Calculated properties

We ran B3LYP-D4/C-PCM on the second transition state of NH3-aided water attack on the silicon nitride model cluster Si(OH)3-NH2 in aqueous solution (Si–N cleavage pathway) (3 further explicit waters, etchant at 1 mol/L, associative path; at this point: H transfer) and found that its distance between the central Si and the leaving N is 2.024 Å and its unsigned wavenumber of the imaginary mode is 574 cm^-1.
We ran transition-state theory on rev-vdW-DF2//r²SCAN+rVV10 on the reaction MoOCl4 → MoOCl3* + Cl* on bare Pt(111) (1.07 nm² cell, gas at 10 Pa) (remark: this method missed its lab check on sticking probabilities; an upper limit; its electronic state is in doubt; no saddle was found) and found that its log10 of the probability of reaction per gas-surface collision at 250 °C is 0.0.
We ran r²SCAN+rVV10//rev-vdW-DF2 on the bond scission of adsorbed CH3CHCH that gives CH3CCH* and H* on molybdenum (110) (remark: not checked against measurements) and found that its reaction energy with each species adsorbed separately is -1.30 eV.
When a single Cl atom bound to the Al/Ni-terminated NiAl(110) slab already bearing 8.5 O adatoms per nm² (0.94 nm² cell) is calculated with RPBE//rev-vdW-DF2 (remark: the same calculation in rev-vdW-DF2 missed its lab check on clean surfaces; the surface itself rearranges; the layer rearranges into a higher form than its reference, and a lower one may exist), the adsorption energy, with more negative values meaning stronger binding is -2.59 eV and the weakening of adsorption relative to the clean surface (positive if weaker) is 0.18 eV.
When cerium-doped HfO2 in the polar Pca2_1 phase, Ce on 12.5% of cation sites ((001) film at 0% biaxial strain, one quasi-random Hf28Ce4O64 cell) is calculated with GGA-PBEsol (remark: not checked against measurements), the direction-averaged clamped-strain static permittivity is 25.1, the low-frequency dielectric constant along the growth direction at constant strain is 26.1, the ⟨ε∞⟩ is 5.50, the static relative permittivity εr along the long axis a at constant strain is 22.1, the b-axis static k value at fixed strain is 26.9 and the static dielectric constant along the polar c axis at fixed strain is 26.1.
We ran optB88-vdW on rev-vdW-DF2 geometries on an ordered monolayer of the carboxylic acid C3H6O2 (R-COOH → RCOO* + ½ H2, R = ethyl) on bare (0001)-oriented cobalt surface (5.44 molecules per nm², 2 per cell) (remark: not checked against measurements; noisy by about 0.05 eV) and found that its work function of the surface without the monolayer is 5.22 eV.
When charge-compensated Gd-doped tetragonal ZrO2 (P42/nmc) with Gd on 6.25% of cation sites and vacancies on 1.56% of O sites (clamped to the polar phase's (111) plane at -1% biaxial strain, in its own lowest orientation, one quasi-random Zr30Gd2O63 cell) is calculated with HSE06 on r²SCAN+rVV10 geometries (remark: not checked against measurements; 4f levels left out), the top of the occupied states relative to that of the polar orthorhombic Pca2_1 film, anion-aligned is -0.13 eV and the ΔEC relative to the polar Pca21 film (aligned at the anions) is 0.47 eV.
We ran transition-state theory on ωB97M-V//PBE0-D3(BJ) on the gas-phase reaction Pd(dmap)2 + H2O → Pd(OH)(dmap) + Hdmap (dmap: 1-dimethylamino-2-propoxo) (remark: not checked against measurements; the saddle lies below the separated products; the barrier from the reactants' complex may be much higher) and found that its decadic logarithm of the rate per molecule (s⁻¹) at T = 200 °C with 100 Pa of the co-reactant is -8.2, its decadic logarithm of the rate per molecule (s⁻¹) at T = 300 °C with 100 Pa of the co-reactant is -5.0 and its decadic logarithm of the rate per molecule (s⁻¹) at T = 400 °C with 100 Pa of the co-reactant is -2.7.